Computed values

HSE06 ΔSCF on r²SCAN+rVV10 geometries gives a surface Zn atom (bonded to 3 O, and to N of the adsorbate; 1.6 Å below the adsorbate-free surface's top heavy atom) beside reacted SiH(NMe2)3 (split into C6H18N3Si (on O and Zn) and H (on Ga)) on bare amorphous InGaZnO₄ substrate (surface concentration Γ = 0.86 nm⁻²) (remark: its lab check passed, but had no case like this; one small patch, and a learned potential made the glass; its calibration, in a metal, may not carry over; other products may be lower) a BE(Zn 2p3/2) relative to E_vac of the surface prior to adsorption (single-line experimental calibration) of 1027.39 eV.